Computed values

At the HSEsol level, the (11-20) surface plane of rhombohedral GaCr2N (space group No. 160) (8.5 Å thick) (remark: doubtful: differences from other cells or methods may come from unequal k-meshes, smearings or other settings) shows a largest spin moment on one atom of 2.546 μB.

According to HSE06, a neutral vacancy on the Sn sublattice (site 1 of 4) in a sheet of ZnSn4MgO6 (36-atom host supercell) (remark: doubtful) has a largest spin moment on one atom of 0.117 μB.

According to r²SCAN, the (10-10) surface plane of hexagonal VRbBr3 (space group No. 194) (12.7 Å thick) has a largest spin moment on one atom of 2.660 μB.

According to HSE06, rhombohedral Cr2MnGeS6 (space group No. 146) has a largest spin moment on one atom of 3.753 μB.

According to r2SCAN+rVV10, rhombohedral SnMn2MgO6 (space group No. 146) has a largest spin moment on one atom of 4.057 μB.

At the r²SCAN level, the (0 0 1) surface plane of orthorhombic FeTlBr3 (space group No. 62) (22.6 Å thick) shows a largest spin moment on one atom of 3.593 μB.

According to HSE06, tetragonal GaMnCu2Se4 (space group No. 121) has a largest spin moment on one atom of 4.309 μB.

At the WC level, monoclinic MnMgF4 (space group No. 15) shows a largest spin moment on one atom of 4.648 μB.

According to LDA, the (1 0 0) surface plane of tetragonal Ga2Co2Sr (space group No. 139) (8.3 Å thick) has a largest spin moment on one atom of 0.822 μB.

According to PBEsol+U, a (001)-oriented film of thulium (approx. thickness 8 Å, La instead of the outermost Tm) has a largest spin moment on one atom of 1.180 μB.

At the GGA-PBEsol level, a neutral vacancy on the Ca sublattice in monoclinic MoCaSiO5 (space group No. 15) (32-atom host supercell) shows a largest spin moment on one atom of 0.897 μB.

According to HSE12s, monoclinic Ta2Mn2O7 (space group No. 12) (remark: not the ground state) has a largest spin moment on one atom of 4.639 μB.